DFT results

At the HSE06 level, a sheet of GeInSbTe4 shows a calculated bandgap of 0.76 eV.